Crystal	Space group	System	Functional	Result
hafnium carbide (HfC)	Fm$\bar{3}$m	Cr$_{i}$ diffusion	r²SCAN	chromium Bader net charge in the minimum-energy state 0.90 e; magnetic moment of the chromium atom in the minimum-energy configuration 0 Bohr magnetons; defect relaxation volume in the ground state 19.9 Å3; d$_{min}$(Cr-C) in the lowest-energy configuration 1.89 Å; d$_{min}$(Cr-Hf) in the lowest-energy configuration 2.39 Å
dinickel silicide (Ni$_{2}$Si)	Pnma	vacancy-assisted Cr migration, substitutional on the Ni site, paired with a Ni vacancy, b < a < c setting	r²SCAN	chromium Bader net charge in the minimum-energy state 0.82 e; magnetic moment of the chromium atom in the minimum-energy configuration 2.84 Bohr magnetons; defect relaxation volume in the ground state -0.5 Å3; d$_{min}$(Cr-Si) in the lowest-energy configuration 2.47 Å; d$_{min}$(Cr-Ni) in the lowest-energy configuration 2.56 Å